DFT results

r2SCAN+rVV10 run on Ag grown pseudomorphically on the clean TaC(100) surface finished: ε∥ vs. own fcc (100) (+ tensile, − compressive) = 9.2 %, biaxial misfit strain relative to bcc (100) at equal atomic volume (tensile positive) = -2.7 %
r2SCAN+rVV10 run on OH on a (2×2)-O overlayer at fcc hollows on Ir(111), θ_O = 1/4 ML, molecularly adsorbed at 0.98 per nm² (remark: not checked against measurements) finished: adsorbate binding energy Eb (more negative = stronger binding) = -2.81 eV
scalar-relativistic Hartree-Fock run on Li + Li system (two neutral atoms in free space), lowest-lying state found, central collision (b = 0), energy in the centre-of-mass frame (remark: not checked against measurements) finished: distance of closest approach r0 at E = 1000 eV = 0.0861 angstrom
r2SCAN + harmonic transition-state theory run on Ti2N (space group P42/mnm, No. 136), H interstitial migration, fastest diffusion direction [001], 1 bar H2, dilute limit assumed, tunneling and compound formation neglected (remark: not checked against measurements; rough, as the barrier is comparable to kT; beyond the dilute limit, so only a formal value) finished: log10 permeability in atoms/(m·s) at 100 °C = 24.5, log10 permeability in atoms/(m·s) at 400 °C = 22.1, log10 permeability in atoms/(m·s) at 800 °C = 21.0
r2SCAN+rVV10 run on FE Hf0.5Zr0.5O2 (orthorhombic, Pca21, (001) orientation) contacted on both sides by NbN(001) electrodes shorted together, 8 cation planes thick, ordered alloy, rock-salt NbN strained to fit the film, abrupt single-domain model, polarization counted from cubic fluorite, planes counted from the interface that the polarization points away from (remark: not checked against measurements; the electrode is strained by up to 6.6%; the film became distorted at an interface) finished: layer-averaged cation Bader charge (cation layer 1) = 2.60 e, layer-averaged cation Bader charge (cation layer 2) = 2.68 e, layer-averaged cation Bader charge (cation layer 3) = 2.68 e, layer-averaged cation Bader charge (cation layer 4) = 2.67 e, layer-averaged cation Bader charge (cation layer 5) = 2.67 e, layer-averaged cation Bader charge (cation layer 6) = 2.67 e
hybrid DFT (HSE06) run on C (space group Fd-3m, No. 227), defect pair of the C self-interstitial and the C self-interstitial, lowest-energy configuration for each charge state finished: lowest eigenvalue of the elastic dipole tensor in charge state -1, with the Fermi level at the VBM (positive for lattice expansion) = 31.9 eV, middle eigenvalue of the elastic dipole tensor, charge state -1, EF at the valence band maximum (positive for lattice expansion) = 59.5 eV, maximum principal elastic dipole, charge -1, EF − E_VBM = 0 (positive for expansion) = 90.8 eV
r2SCAN+rVV10 run on Ge(100)-(2×1), with one H on each dimer atom, gain peak (mostly the N-C stretch of CH2 bonded to C and N) in the infrared difference spectrum (after less before, reacting groups only, field normal to the surface, 20 cm-1 line width) of the step Ge-H* + Hf(NEtMe)4 → Ge-Hf(NEtMe)3* + HNEtMe, 1.3 nm² cell (remark: the product may have lower forms) finished: band position (harmonic approximation) = 1175 cm⁻¹
a collision-limit estimate on ωB97M(2)//PBE0-D3(BJ) run on gas-phase reaction ReO3(OMe) → ReO3 + OMe (remark: not checked against measurements) finished: upper-bound log10 k(p→∞) at 200 °C, with k in s⁻¹ = -25.8, upper-bound log10 k(p→∞) at 300 °C, with k in s⁻¹ = -18.1, upper-bound log10 k(p→∞) at 400 °C, with k in s⁻¹ = -12.6